First-principles data

[rev-vdW-DF2] WMoTe4 (P-6m2), -2.25% biaxial strain in the (0001) plane, other dimensions held: effective mass of electrons = 0.40 m_0
[GLLB-SC] B6N5P (Cm): effective mass of electrons = 0.49 m_0
[GLLB-SC] zinc-blende ZnS (F-43m): effective mass of electrons = 0.20 m_0; vs expt.: electron mass 0.34 m_e (zincblende, average mass at zone centre)
[PBEsol] Ce3ZrO8 (C2/m), -0.75% biaxial strain in the (100) plane (remark: doubtful): effective mass of electrons = 6.30 m_0
[PBE] ScInAl2O6 (R3): effective mass of electrons = 0.42 m_0
[PBE] YSc3Al2N6 (C2), +1% biaxial strain in the (001) plane: effective mass of electrons = 0.33 m_0
[r2SCAN] GaAlPSb (Cm): effective mass of electrons = 0.19 m_0
[r²SCAN+D3(BJ)] γ-GaSe (R3m), +1% biaxial strain in the (0001) plane: effective mass of electrons = 0.14 m_0; vs expt.: unstrained GaSe (hexagonal, P63/mmc): electron mass 1.6 m_e (along c)
[PBE] KBiO2 (R-3m): effective mass of electrons = 0.35 m_0
[optB86b-vdW] NaSb2NbO6 (P4mm), at 4 GPa: effective mass of electrons = 0.56 m_0
[PBEsol] Al4As3Sb (Cm): effective mass of electrons = 0.16 m_0
[PBE] silica (C2), +1.5% biaxial strain in the (001) plane, other dimensions held: effective mass of electrons = 0.58 m_0; vs expt.: SiO2 (amorphous): electron mass 0.5 m_e (film, tunnelling effective mass, thermally grown thin oxide, Fowler-Nordheim tunnelling)
[mBJ] CaZn3O4 (Amm2): effective mass of electrons = 0.41 m_0
[r2SCAN] AlB3N4 (P-4m2), -3% biaxial strain in the (110) plane: effective mass of electrons = 0.38 m_0
[r2SCAN] In4Al2P3Sb3 (Cm): effective mass of electrons = 0.09 m_0
[r2SCAN] Hf2ZrTiO8 (Cm), -3% biaxial strain in the (010) plane, other dimensions held: effective mass of electrons = 0.96 m_0
[WC] sodium germanate (Cmc2_1), -3% biaxial strain in the (001) plane: effective mass of electrons = 0.43 m_0
[PBEsol] Cd4S3Se (Pm): effective mass of electrons = 0.10 m_0
[PBEsol] Zr3Si3N8 (P-6): effective mass of electrons = 0.47 m_0
[PBEsol] Bi2S3, sheet, +1.5% uniaxial strain along a shortest lattice vector: effective mass of electrons = 0.14 m_0
[PBEsol] CsGeBrCl2 (P4/mmm), on the lattice of CsSnBrCl2: effective mass of electrons = 0.18 m_0
[GFN1-xTB (tight binding)] ZrSi7C8 (P3m1): effective mass of electrons = 4.36 m_0
[r2SCAN] Sr2ZrSnO6 (I4/m), +1.5% biaxial strain in the (001) plane: effective mass of electrons = 0.52 m_0
[PBE+D3(BJ)] W3MoS8 (Pmm2) (remark: doubtful): effective mass of electrons = 0.61 m_0